Task: estimate the DFT-LDA result for AgInSn2 (No. 187) (uniaxially strained by -3% along [11-20], zero transverse strain) (remark: doubtful).
Answer: density of states within about 0.2 eV of the Fermi energy 0.408 states/eV per atom and elastic strain energy 5.046 meV per atom

Q: What does HSE03 give for Y2ScAlN4 (P2/m)?
A: The theoretical bandgap energy is 1.04 eV.

Task: estimate the PET-OMAD-S (machine-learned potential) result for Ag5CdPb2 (No. 25).
Answer: E_form 0.05 eV per atom

Q: What does DFT-LDA give for an ultrathin sheet of ReMoSe4?
A: The density of states within about 0.2 eV of the Fermi energy is 0.423 states/eV per atom.